Computed values

Task: estimate the PBE+U result for MoY2N2O2 [P-6m2] (under 2.5 GPa) (remark: doubtful).
Answer: DOS spin polarization near EF -33.79 %

Q: What does DFT (PBE) give for Co4FePt3 intermetallic [I4/mmm] (remark: doubtful)?
A: The DOS spin polarization near EF is -73.55 %.

Q: What does rev-vdW-DF2+U give for EuAl4 intermetallic [I4/mmm] (remark: doubtful)?
A: The DOS spin polarization near EF is 8.49 %.

Q: What does DFT (PBE) give for lithium iron oxide (LiFeO2) [P63mc] (under biaxial strain of +1.5% in the (0001) plane) (remark: not the ground state)?
A: The DOS spin polarization near EF is 7.49 %, the largest single-site spin moment (m_max) is 3.914 Bohr magnetons, the strain energy per atom is 2.976 meV/atom and the mean in-plane stress (negative in compression) is 4.046 GPa.
When unstrained LiFeO2 (tetragonal, I41/amd) is measured, the ordered moment is 4.5 μB (for Fe, 77 K).

Task: estimate the DFT (PBEsol) result for praseodymium copper oxide (Pr2CuO4) [I4/mmm] ([100] axis strained uniaxially by -1%).
Answer: DOS spin polarization near EF 96.01 %, largest single-site spin moment (m_max) 1.688 Bohr magnetons and uniaxial tensile stress (negative in compression) -1.807 GPa
Experiment gives unstrained Pr2CuO4 (I4/mmm) an ordered moment of 0.4 μB (for Cu, neutron scattering).

Q: What does DFT (PBE) give for CoAl [R-3m]?
A: The DOS spin polarization near EF is -42.29 %, the largest single-site spin moment (m_max) is 1.390 Bohr magnetons, the directionally averaged bare plasma frequency is 5.384 eV, the intraband plasma energy for polarisation parallel to the basal plane is 5.436 eV, the c-axis Drude plasma frequency is 5.277 eV and the ρ0λ averaged over transport directions is 9.867 10⁻¹⁶ Ω m².

Task: estimate the DFT (PBE) result for NiIn intermetallic [P3m1] (in the unit cell of AgIn).
Answer: DOS spin polarization near EF -44.34 % and largest single-site spin moment (m_max) 0.257 Bohr magnetons

Q: What does PW91 give for cubic VSrO3 (under biaxial strain of -1.5% in the (110) plane) (remark: doubtful)?
A: The DOS spin polarization near EF is 19.69 % and the largest single-site spin moment (m_max) is 0.433 Bohr magnetons.